Calculated properties

According to GGA-PBEsol, AgFe2SnSe6 (P-1) has a shear modulus of 50 GPa and a Young's modulus of 129 GPa.